clean C54-TiSi₂(001) slab, surface Ti atom (bonded to 8 Si, and to Cl of the adsorbate; 0.1 Å above the adsorbate-free surface's top heavy atom; one of 2 alike) beside intact adsorbed WCl5, 0.64 nm⁻² coverage by r2SCAN+rVV10 (remark: the thin slab distorts; the surface is metastable, as it has a lower form; at best metastable, as a reacted form is lower) -> length of the shortest titanium–silicon bond 2.60 Å, largest bond length d(Ti–Si) 2.84 Å, titanium–chlorine bond distance to the adsorbate 2.64 Å